Simulation summary

According to HSE06 on r2SCAN geometries, an In atom (bonded to 4 O and 1 H; to 6 O without the defect; 2.01 Å from the defect) at an O vacancy holding two H (charge 0; as two H on metals; the missing O was bonded to 3 In and 1 Zn; nearest metals Zn at 1.9 Å, In at 2.2 Å, In at 2.2 Å, In at 2.3 Å and Zn at 3.0 Å) in amorphous-phase InGaZnO4 (remark: such values missed their lab check, which had only other elements; a learned potential made the glass) has a C_Q (e²qQ/h) of ¹¹⁵In of 252 MHz.
At the RPBE//rev-vdW-DF2 level, the elementary step SiF2I* + * → SiF2* + I* on tetragonal WSi2(112) with Si termination (remark: the saddle has no imaginary mode on a rigid slab; the surface itself rearranges) shows an Ea from the adsorbed reactant of 0.36 eV.
According to ωB97M-V//PBE0-D3(BJ), the gas-phase reaction In(OtBu) → In(OH) + Me2C=CH2 (remark: not checked against measurements) has a ΔH_rxn at 298 K of 58.2 kJ mol⁻¹, a ΔG_rxn at 298 K and 1 bar of 9 kJ mol⁻¹, a ΔG_rxn at 500 K and 1 bar of -26 kJ mol⁻¹ and a ΔG_rxn at 700 K and 1 bar of -61 kJ mol⁻¹.
According to r2SCAN+rVV10, the reaction [C2H3O2]* + Mo(MeCp)(CO)2(NO) → [C2H3O2]Mo(MeCp)(CO)(NO)* + CO (Mo(MeCp)(CO)2(NO) = dicarbonyl(methylcyclopentadienyl)(nitrosyl)molybdenum) at a full inhibitor layer of acetic acid (bound by AcOH → C2H3O2* + ½ H2; 7.4 per nm²) on clean tungsten (110) surface (1.48 nm² supercell) (remark: an unconfirmed saddle) has a d(Mo–O) of the reacting pair at the TS of 2.26 angstrom and a d(Mo–C) of the reacting pair at the TS of 2.32 angstrom.
According to r2SCAN+rVV10, an isolated slab of 4 cation layers cleaved from bulk rutile GeO2 (P42/mnm) along the (110) plane (2×1 cell, with 2 × (O replaced by 2 F) on each face per 36 Å² cell) (remark: not checked against measurements) has an average cation Bader charge in cation layer 1 from the surface (averaged over both surfaces) of 2.62 e and an average cation Bader charge in cation layer 2 from the surface (averaged over both surfaces) of 2.59 e.
According to HSE06 ΔSCF on r2SCAN+rVV10 geometries, a surface O atom (bonded to H and Si, and to Hf of the adsorbate; level with the adsorbate-free surface's top heavy atom) beside the adsorbed product of the step O-Hf(OMe)3* + H2O → O-Hf(OH)(OMe)2* + MeOH (earlier: Hf(OMe)4 monomer binds at O-H and loses OMe as MeOH) on α-cristobalite SiO2(101) surface with 4.9 single silanol groups per nm² (coverage 0.61 × 10¹⁴ cm⁻²) (remark: its lab check passed, but had no case like this; the product may have lower forms) has an O 1s binding energy (referenced to the vacuum level of the adsorbate-free surface, calibrated to one measured line) of 539.59 eV and an O 1s chemical shift referenced to the substrate's own O 1s line of 1.64 eV.
At the rev-vdW-DF2 level, the reaction Co(Me-amd)2(g) + 2 SiH3N(CH3)2(g) → CoSi2(s) + HMe-amd(g) + CH3NCNCH3(g) + 2 HN(CH3)2(g) + 1/2 C2H4(g) + 2 H2(g) (HMe-amd: N,N'-dimethylacetamidine, Me-amd: N,N'-dimethylacetamidinate) (remark: this method missed its lab check, putting depositions too far uphill) shows a reaction energy without zero-point or thermal corrections of -0.85 eV, a ΔG_rxn (200 °C, each gas at 1 bar) of -2.89 eV, a ΔG_rxn (300 °C, each gas at 1 bar) of -3.31 eV and a ΔG_rxn (400 °C, each gas at 1 bar) of -3.72 eV.
According to rev-vdW-DF2, the reaction IrCp(CO)2(g) + 5/6 O3(g) → Ir(s) + 5/6 CpH(g) + 17/6 CO(g) + 5/6 O2(g) (remark: this method missed its lab check, putting depositions too far uphill) has a reaction energy without zero-point or thermal corrections of -0.65 eV, a ΔG_rxn (200 °C, each gas at 1 bar) of -2.71 eV, a ΔG_rxn (300 °C, each gas at 1 bar) of -3.10 eV and a ΔG_rxn (400 °C, each gas at 1 bar) of -3.49 eV.
At the LAK on r2SCAN geometries level, an In atom (bonded to 6 O; 3.32 Å from the defect) at interstitial H (charge -1; as a hydroxyl; nearest metals Zn at 2.5 Å, In at 2.6 Å, In at 2.6 Å, In at 3.0 Å and In at 3.3 Å) in amorphous multicomponent oxide with In, Ga and Zn cations in a mole ratio of 10:1:1 (remark: such values missed their lab check, which had only other elements; a learned potential made the glass; it may ionize in a larger cell; metals trap two of the electrons, and in HSE06 such forms are almost never as stable as charge +1; the sign means little, as η is near 1) shows a C_Q (e²qQ/h) of ¹¹⁵In of 195 MHz.
According to B3LYP-D4/C-PCM, the second transition state in the aqueous cleavage of the Ge-Ge bond of Ge(OH)2-Ge on an edge of a ten-atom cage cut from germanium and capped with H, as on a (100) face (a cluster model of germanium) by HF (3 further explicit waters, etchant at 1 mol/L, associative path; at this point: Ge-Ge breaks) has a r(Ge–Ge_leaving) of 3.573 angstrom and an imag. freq. (abs. value) of 51 1/cm.
At the B2GP-PLYP-D3(BJ)//ωB97X-D3(BJ) level, the gas-phase dissociative electron attachment e⁻ + Ti(iPr)Cl3 → TiCl3⁻ + iPr (remark: not checked against measurements) shows a thermochemical threshold at 0 K of 0.18 eV.
At the r2SCAN on HSE06 geometries level, C on O's site in HfO2 in Pca21 (charge -1, spin 1/2, on the O site with 4 Hf at a mean 2.18 Å, about C1 symmetry, nucleus: Hf with 6 O at 2.09 to 2.31 Å and 1 C at 2.21 Å, 2.21 Å from the atom with the most spin) (remark: the electron may be partly the host's own; the isotropic part lacks core polarization) shows an A_iso(¹⁷⁷Hf) of 79.1 MHz and a dipolar ¹⁷⁷Hf hyperfine coupling constant T (A∥ = a_iso + 2T) of 11.5 MHz.
According to binary-encounter-Bethe (BEB) theory on Hartree-Fock orbitals with an ωB97M-V threshold, gaseous YF (name: yttrium monofluoride) (remark: not checked against measurements; Hartree-Fock's electronic state may differ from DFT's) has a total electron-impact ionization cross section at the peak of 6.46 Å² and an electron energy at the ionization cross section maximum of 52 eV.
At the r2SCAN + spin-orbit coupling level, B2 LaZn (r2SCAN-optimized geometry) (remark: the lattice has imaginary phonons at 295 K in one or more functionals) shows an average carrier speed at the Fermi level of 5.54 ×10⁵ m/s.
According to RPBE ΔSCF on r2SCAN+rVV10 geometries, a Cl atom (bonded to Si; one of 2 alike) of intact adsorbed SiH2Cl2 on adsorbate-free Cu(111) (coverage 1.14 × 10¹⁴ cm⁻²) (remark: its lab check passed, but had no case like this) has an EB(Cl 2p3/2) (EF = 0, calibrated to one experimental line) of 199.23 eV.
According to transition-state theory on optB88-vdW//r2SCAN+rVV10, the reaction [C5H5N]* + Ru(chd)(CO)3 → [C5H5N]Ru(chd)(CO)2* + CO (Ru(chd)(CO)3 = tricarbonyl(1,3-cyclohexadiene)ruthenium) at a full inhibitor layer of pyridine (bound by pyridine → pyridine*; 2.5 per nm²) on clean ruthenium (0001) surface (A = 1.57 nm², P = 10 Pa) (remark: not checked against measurements; with estimated vibrations) has a log10 of the rate constant from the adsorbed state in s⁻¹ at 250 °C of -4.8.
According to PBEsol ΔSCF on r2SCAN+rVV10 geometries, a surface O atom (bonded to 3 Zn, and to Ga of the adsorbate; level with the adsorbate-free surface's top heavy atom) beside the adsorbed product of the step O-H* + GaEt3 → O-GaEt2* + C2H6 on hydroxylated wurtzite ZnO(0001) surface with 5.6 OH per nm² in bridge sites (coverage 0.92 × 10¹⁴ cm⁻²) (remark: its lab check passed, but had no case like this; the slab has an unscreened polarization field; the slab's own field lowers the top's lines by roughly 0.2 eV against the substrate's; the product may have lower forms) has an O 1s binding energy (referenced to the vacuum level of the adsorbate-free surface, calibrated to one measured line) of 532.79 eV and an O 1s chemical shift referenced to the substrate's own O 1s line of -0.74 eV.
At the transition-state theory on ωB97M-V//r2SCAN+rVV10 level, tetrakis(ethylmethylamido)hafnium adsorbed on hydroxylated monoclinic ZrO2 (-111) surface with a bridging OH density of 4.5 nm⁻² (1.33 nm² supercell) (remark: not checked against measurements; includes a rearrangement of the surface) shows an activation energy of non-dissociative desorption at 250 °C (Arrhenius) of 2.48 eV, a base-10 logarithm of the rate constant for desorption of the intact molecule in s⁻¹ at 150 °C of -4.7, a base-10 logarithm of the rate constant for desorption of the intact molecule in s⁻¹ at 250 °C of 0.9, a base-10 logarithm of the rate constant for desorption of the intact molecule in s⁻¹ at 350 °C of 4.8 and a base-10 logarithm of the rate constant for desorption of the intact molecule in s⁻¹ at 450 °C of 7.5.
According to PBEsol, an isolated S adatom on Mo(110) (remark: the same calculation in r2SCAN+rVV10 missed its lab check on barriers) has a minimum activation energy for surface diffusion by hopping of 0.688 eV.
At the rev-vdW-DF2 level, a single Ir adatom on bare TiN(100) (remark: the same calculation in r2SCAN+rVV10 missed its lab check on metal adatoms) shows an adatom adsorption energy, E_ads = E(slab+atom) − E(slab) − E(atom) of -4.976 eV.
According to r2SCAN+rVV10//rev-vdW-DF2, CH3O on RhAl(110) with mixed Al/Rh termination (surface cell area 1.01 nm²) (remark: not checked against measurements; the surface itself rearranges) has an average formation energy per adsorbate at a coverage of 7.9 nm⁻², relative to gas-phase CH4, H2O and H2 of 0.42 eV, an average formation energy per adsorbate at a coverage of 8.9 nm⁻², relative to gas-phase CH4, H2O and H2 of 0.48 eV and an average formation energy per adsorbate at a coverage of 9.9 nm⁻², relative to gas-phase CH4, H2O and H2 of 0.58 eV.
At the r2SCAN with HSE06 band edges level, substitutional Si on the O site in cubic Y2O3 (remark: an unsure finite-size correction; the host's gap may be too narrow; the carriers probably lie mostly on the host's atoms) shows a transition level ε(+3/+4) measured from the VBM of 3.25 eV and a transition level ε(+3/+4) measured down from the CBM of 2.40 eV.
At the dielectric-dependent r2SCAN hybrid on r2SCAN geometries level, the Shockley partial with its Burgers vector at 90° to the dislocation line in cubic ZnS in F-43m, No. 216 (Burgers vector 1/6⟨112⟩, line along ⟨110⟩, glide plane (111), core structure: glide set, unreconstructed, dipole array with cores 18 Å apart) (remark: the same calculation in HSE06 missed its lab check) shows a highest occupied level relative to the bulk VBM, over both cores (bulk band gap 3.95 eV) of 1.76 eV and a lowest empty electronic level of the two cores, referenced to the bulk Ev (Eg,bulk = 3.95 eV) of 3.25 eV.
According to RPBE, substitutional Sn on the Si site in tetragonal MoSi2 (remark: not checked against measurements) has an algebraically smallest eigenvalue of Pij, the elastic dipole tensor (positive if the crystal expands) of 11.2 eV, an intermediate eigenvalue of the elastic dipole tensor (positive for lattice expansion) of 11.2 eV and a P1 (elastic dipole principal values ordered P1 ≥ P2 ≥ P3, positive for dilatation of the crystal) of 14.7 eV.
At the binary-encounter-Bethe (BEB) theory on Hartree-Fock orbitals with an ωB97M-V threshold level, gaseous AsCl3 (name: arsenic trichloride) (remark: not checked against measurements) shows a total electron impact ionisation cross-section at 100 eV of 11.8 Å², a total electron impact ionisation cross-section at 200 eV of 9.05 Å², a total electron impact ionisation cross-section at 500 eV of 5.16 Å² and a total electron impact ionisation cross-section at 1000 eV of 3.08 Å².
At the ωB97X-D3(BJ) level, gaseous ZnCl2(PH3) (name: dichloro(phosphine)zinc) shows a Hirshfeld charge of the zinc atom of 0.43 e, a Hirshfeld atomic charge of each Cl of -0.35 e and a Hirshfeld fragment charge q(phosphine) of 0.27 e.
At the PBEsol at r2SCAN's lattice level, C on Si's site next to Mg on Si's site in β-Si3N4 in P63/m (charge -2, C1 symmetry, local vibrational mode: the 2nd highest of 3 found about its light atoms) (remark: further local modes may be missing) shows a harmonic wavenumber of 1186 1/cm.
According to transition-state theory on RPBE//r2SCAN+rVV10, the reaction SiH4(g) → SiH3* + H* (dissociative adsorption; SiH3 goes to the Ge rest atom and H to the Ge adatom) at an adatom and the nearest rest atom (bare Ge and bare Ge) on clean Ge(111)-2×2 adatom surface (1.66 nm² surface cell) (remark: r2SCAN+rVV10 missed its lab check on barriers) has a log₁₀ of the rate of crossing the barrier from the gas, per free site, in s⁻¹, at p = 1 Torr and T = 300 °C of -7.9, a log₁₀ of the rate of crossing the barrier from the gas, per free site, in s⁻¹, at p = 1 Torr and T = 400 °C of -6.3 and a log₁₀ of the rate of crossing the barrier from the gas, per free site, in s⁻¹, at p = 1 Torr and T = 500 °C of -5.2.
According to ωB97M-V//ωB97X-D3(BJ), cleavage of the free Al(OH) cation into Al⁺ and a neutral OH fragment (remark: not checked against measurements) has an energy of dissociation at 0 K of 2.27 eV.
At the transition-state theory on optB88-vdW//r2SCAN+rVV10 (no better than guessing on published processes) level, the initial uptake of bis(ethylcyclopentadienyl)ruthenium after the inhibitor pyridine (100 Pa; a full layer wherever it stays) on uncovered Mo(110) compared with a SiOCH surrogate, methylated amorphous SiO2 carrying 2.8 Si-bound CH3 and 1.4 OH per nm² (gas-phase precursor at a pressure of 10 Pa) (remark: r2SCAN+rVV10 missed its lab check on sticking probabilities; first steps on ideal surfaces, not a film's selectivity; one patch of a glass that a learned potential made; the slab may have a lower form; this approach missed its lab check on selectivity; uptake on Mo(110) may be too high; uptake on SiOCH may be too high) shows a log10 of the uptake rate ratio of Mo(110) to SiOCH at 250 °C of 0.5 and a log10 of the uptake rate ratio of Mo(110) to SiOCH at 350 °C of -0.4.
According to HSE06-D3(BJ)//r2SCAN+rVV10, the reaction PH3(g) → PH2* + H* (dissociative adsorption; PH2 goes to the Ga atom and H to the As atom) at two bonded surface atoms (bare Ga and bare As) on clean (110) surface of GaAs (1.35 nm² surface cell) (remark: not checked against measurements) has an adsorption energy prior to reaction, negative for binding of -0.96 eV and a reaction energy relative to the separated reactants of -0.71 eV.
According to HSE06+rVV10 on r2SCAN+rVV10 geometries, single Pb atom on freestanding monolayer 1H-WSe2 with a V_W defect (remark: the same calculation in r2SCAN+rVV10 missed its lab check) has an Eb at the lowest-energy site, relative to the free atom (positive = bound) of 4.14 eV, a ΔETS for atom permeation, referenced to the gas-phase atom of -2.49 eV, an energy of the most strongly bound site measured from the adatom state on the pristine sheet of -3.19 eV and an ETS for penetration vs. adatom on the pristine sheet of -1.54 eV.